{"compound": "orthorhombic hafnium disilicide", "space_group": "Cmcm, orthorhombic", "system": "V_Si center", "method": "RPBE", "remark": "the same calculation in r2SCAN missed its lab check on diffusion in compounds", "activation energy for migration along [100] [eV]": 1.36, "total activation enthalpy of diffusion along [100], ΔHf + ΔHm, at stoichiometry and 300 °C [eV]": 1.93, "migration energy along a, referenced to the lowest-energy metastable state on the migration path [eV]": 0.71, "Em along b [eV]": 1.63, "b-axis diffusion activation energy, E_f + Em, stoichiometric crystal at 300 °C [eV]": 2.20, "migration barrier along c [eV]": 0.32}
{"compound": "tetragonal titanium trialuminide", "space_group": "I4/mmm, tetragonal", "system": "Al_i center, D0_22 structure", "method": "RPBE", "remark": "the same calculation in r2SCAN missed its lab check on diffusion in compounds", "migration barrier perpendicular to the c axis [eV]": 0.99, "Q⊥c (formation plus migration), stoichiometric crystal at 300 °C [eV]": 3.12, "migration barrier along c [eV]": 1.45, "defect formation energy plus migration barrier along the c axis, stoichiometric crystal at 300 °C [eV]": 3.58}
{"compound": "diffusion of the As interstitial or interstitialcy in bulk diamond-cubic Si", "system": "q = 0", "method": "PBEsol", "remark": "not checked against measurements", "activation barrier for migration [eV]": 0.24}
{"compound": "Si monovacancy on the Si termination of MnP-type NiSi(011)", "system": "unreconstructed, termination with the lowest surface energy", "method": "RPBE", "remark": "the same calculation in r2SCAN missed its lab check on pure metals' adatoms; a lower path may exist", "migration energy perpendicular to [100] [eV]": 1.31, "activation energy Q for diffusion transverse to [100], formation plus migration, at exact stoichiometry and 300 °C [eV]": 1.78}
{"compound": "diamond-cubic germanium", "space_group": "Fd-3m, cubic", "system": "P_i diffusion, path: the lowest for long-range travel, charge +1", "method": "PBEsol", "migration energy ΔEm [eV]": 0.24}
{"compound": "adsorbed atomic W on the W(321) surface (bcc phase)", "system": "ideal, unreconstructed surface", "method": "r²SCAN", "remark": "this method missed its lab check", "barrier height for migration along the [-111] direction [eV]": 0.97, "Q (E_form + E_mig, diffusion ∥ [-111]) [eV]": 1.78}
{"compound": "wurtzite gallium nitride", "system": "migration of the Sn_Ga–V_Ga pair, path: the lowest for long-range travel within one plane, charge -2", "method": "r²SCAN", "remark": "not checked against measurements", "migration energy ΔEm [eV]": 2.41}
{"compound": "NbC", "space_group": "Fm-3m", "system": "Mo migration by the vacancy mechanism, on Nb's site, paired with a vacancy of Nb", "method": "RPBE on r2SCAN geometries", "remark": "not checked against measurements; the ideal crystal is unstable in this method; activation energies built on it missed their lab check", "migration barrier in all three dimensions [eV]": 4.43, "highest saddle-point energy for solute jumps, relative to the most stable solute–vacancy pair [eV]": 4.18}